Simulation summary

Cd₃ZnS₂Te₂ (No. 156) by hybrid DFT (HSE06) → calculated minimum vertical band gap 0.959 eV
Nb₃CoAl₃Ga₂ (No. 189) by DFT (PBEsol) → formation energy from the elements -0.37 eV per atom
Sr₂CaSbCl₃ (No. 123) by DFT (r2SCAN) → average electron effective mass 0.47 m_e
Ag₂ZnSnTe₄ (No. 121) by SCAN0 → calculated energy band gap 1.16 eV
TeF6 (Im-3m), at 8 GPa by HSE06+D3 (remark: without LO-TO splitting) → highest-frequency Γ mode without LO–TO splitting 782 cm^-1
Hf₂PtSe₃Te₃ (No. 8), -2% uniaxial strain along [010] by rVV10 → lowest optical phonon frequency at Γ (imaginary shown as negative) 40.14 cm^-1
TaAu₅ (No. 12), +3% biaxial strain in the (001) plane by DFT (PBEsol) → average volume per atom 17.4 Å³/atom
K3RbBeAs2 (R3m) by r2SCAN+D3(BJ) → average volume per atom 34.4 Å³/atom